Computed values

PBEsol+DMFT predicts that NbMnAs (P-62m, hexagonal) (remark: not the ground state) has a largest lasting moment of a d shell in the paramagnet of 1.625 μB and a largest instantaneous moment of a d shell of 2.449 μB.